Calculated properties

HISS gives Sn on Ga's site next to a vacancy of O in InGaZnO4 (P2/m) (with its cations ordered, on the O site with 2 Ga + 2 Zn neighbours at a mean 1.99 Å, net spin 0 μB at charge +3 and 1 μB at charge +2, in a metastable form at charge +3) (remark: one charge is never the lowest (negative U); the pair isn't bound at some charges; such values missed their lab check) a photoluminescence linewidth at 0 K for recombination of a conduction-band electron with the defect in charge state +3 of 0.45 eV.